- hydroxylated MgO(111), with 13.1 bridging OH per nm², after adsorbing 1.1 HCl per nm², 0.92 nm² cell: r2SCAN+rVV10 shift of the vacuum level from the unmodified surface (against the potential deep in the slab) 2.35 eV
- GaAs(110) surface carrying 8.9 adsorbed bromine atoms per nm², with no adsorbates beforehand, surface area of 1.35 nm² per cell: RPBE//r2SCAN+rVV10 (remark: a rebuilt layer, which a real surface needn't reach; r2SCAN+rVV10 missed its lab check on level shifts) shift of the vacuum level from the unmodified surface (against the potential deep in the slab) 0.80 eV
- initially bare tetragonal SrTiO3(001), TiO2-ended, after adsorbing 0.8 HF per nm², 1.21 nm² cell: r2SCAN+rVV10 shift of the vacuum level from the unmodified surface (against the potential deep in the slab) 0.39 eV
- initially bare diamond(100), with symmetric dimers (2×1), after adsorbing 15.8 HF per nm², surface area of 1.01 nm² per cell: RPBE//r2SCAN+rVV10 (remark: r2SCAN+rVV10 missed its lab check on level shifts; r2SCAN+rVV10's magnetism here may be an artefact) shift of the vacuum level from the unmodified surface (against the potential deep in the slab) 0.07 eV
- reconstructed fluorinated wurtzite ZnO(10-10) surface bearing F, after replacement of 4.5 O atoms per nm² with 2 F each, surface area of 1.34 nm² per cell: RPBE//r2SCAN+rVV10 (remark: a rebuilt layer, which a real surface needn't reach) shift of the vacuum level from the unmodified surface (against the potential deep in the slab) -0.05 eV
- initially bare rutile GeO2(110), after replacing 1.9 O per nm² by 2 Cl each, 1.07 nm² cell: rev-vdW-DF2//r2SCAN+rVV10 (remark: sensitive to the slab's thickness) shift of the vacuum level from the unmodified surface (against the potential deep in the slab) 0.02 eV
- initially bare bixbyite Y2O3(111), after replacing 3.1 O per nm² by S, 1.94 nm² cell: HSE06//r2SCAN+rVV10 shift of the vacuum level from the unmodified surface (against the potential deep in the slab) 1.89 eV
- bromine-modified α-Al2O3(1-102) (4.1 O/nm² of the bare surface replaced, each by 2 Br), surface area of 1.22 nm² per cell: HSE06//r2SCAN+rVV10 (remark: a rebuilt layer, which a real surface needn't reach) shift of the vacuum level from the unmodified surface (against the potential deep in the slab) 1.72 eV